First-principles data

PW91 run on cubic LiAg7 [Fm-3m], indium dopant on a silver site (next to 12 Ag), In doping level: 14.3% (remark: doubtful) finished: density of states within about 0.4 eV of the Fermi energy = 0.246 states/eV per atom
DFT (PBEsol) run on trigonal GaB2As3 [P3m1], neutral boron-on-arsenic antisite defect (site 5 of 6), supercell of 36 atoms finished: density of states within about 0.4 eV of the Fermi energy = 0.118 states/eV per atom
rev-vdW-DF2 run on trigonal TiPtSSe3 [P3m1], neutral hydrogen at an interstitial site, supercell of 24 atoms (remark: doubtful) finished: density of states within about 0.4 eV of the Fermi energy = 0.345 states/eV per atom
r2SCAN meta-GGA run on trigonal Ga4Al2N5P [P3m1], neutral vacancy on the nitrogen sublattice (site 3 of 5), supercell of 36 atoms finished: density of states within about 0.4 eV of the Fermi energy = 0.099 states/eV per atom
AM05 run on MoRu2Al [Fm-3m], Si substituting for Al, 1 in 8 finished: density of states within about 0.4 eV of the Fermi energy = 0.768 states/eV per atom
optB88-vdW run on cubic Li3TlTe3 [Pm-3m], tin dopant on a thallium site, 1/8 substitution (remark: doubtful) finished: density of states within about 0.4 eV of the Fermi energy = 0.375 states/eV per atom
r2SCAN+rVV10 run on cubic MoSi [P2_13] (remark: doubtful: the average over energy may be far from the value at the Fermi level itself, and can even change the other way) finished: density of states within about 0.4 eV of the Fermi energy = 0.608 states/eV per atom
DFT (PBE) run on rhombohedral CoNiSi4 [R-3m], iridium dopant on a nickel site, 1/4 substitution finished: density of states within about 0.4 eV of the Fermi energy = 0.229 states/eV per atom
DFT (PBEsol) run on calcite-type ferric borate [R-3c], silicon dopant on a boron site, Si doping level: 25% (remark: not the ground state; doubtful: two programs disagree under PBEsol) finished: density of states within about 0.4 eV of the Fermi energy = 0.487 states/eV per atom, degree of spin polarisation around EF = -90.16 %
DFT-LDA run on hexagonal tantalum heminitride [P-31m] finished: density of states within about 0.4 eV of the Fermi energy = 0.376 states/eV per atom
DFT (PBE) run on hexagonal Ta2NbN3 [P-6], bismuth dopant on a tantalum site (3-fold site), Bi doping level: 8.33% finished: density of states within about 0.4 eV of the Fermi energy = 0.148 states/eV per atom
DFT (PBE) run on B2 AuMg [Pm-3m], neutral vacancy on the magnesium sublattice, supercell of 32 atoms finished: density of states within about 0.4 eV of the Fermi energy = 0.283 states/eV per atom
DFT (PBEsol) run on Mn3Fe5 [Im-3m], neutral Fe vacancy (next to 8 Fe), 32-atom cell finished: density of states within about 0.4 eV of the Fermi energy = 1.410 states/eV per atom, degree of spin polarisation around EF = 44.82 %, total magnetization of the cell = 50.88 μB, maximum atom-resolved spin moment = 2.040 μB
rev-vdW-DF2 run on orthorhombic Nb7MoN8 [Pmm2], neutral vacancy on the niobium sublattice (site 5 of 5), supercell of 32 atoms finished: density of states within about 0.4 eV of the Fermi energy = 0.291 states/eV per atom
DFT (PBEsol) run on orthorhombic PdCu7 [Pmmm], cadmium dopant on a copper site (site 4 of 4), Cd doping level: 14.3% finished: density of states within about 0.4 eV of the Fermi energy = 0.299 states/eV per atom
DFT (PBEsol) run on rhombohedral Mg2Ni3P [R-3m], neutral vacancy on the phosphorus sublattice, supercell of 24 atoms finished: density of states within about 0.4 eV of the Fermi energy = 0.491 states/eV per atom